First-principles data

Formula  Symmetry  Case  Method  Result
AsAt3  R-3  at 6 GPa  HSE06+D3  unit-cell edge length a 6.865 angstrom; lattice constant c 18.90 angstrom; crystal density 9.104 g/cm3; mean NN distance 2.824 angstrom; minimum distance from At to its nearest neighbors 2.824 angstrom; first-shell At bond distance (max.) 2.908 angstrom
ZnCdSn2P2As2  C2  +1% uniaxial strain along [001]  r2SCAN meta-GGA  unit-cell edge length a 8.324 angstrom; unit-cell parameter b 11.69 angstrom; lattice constant c 5.919 angstrom; crystal density 5.117 g/cm3; mean NN distance 2.478 angstrom; minimum distance from Sn to its nearest neighbors 2.538 angstrom